Calculated properties

Compound	Symmetry	Case	Method	Remark	Formation energy [eV]
rhombohedral SrZrAs2	R-3m	neutral Zr-on-Sr antisite, relative to the pure elements, supercell of 28 atoms	PBE+rVV10L	doubtful: it includes the strain energy of another functional's geometry	0.6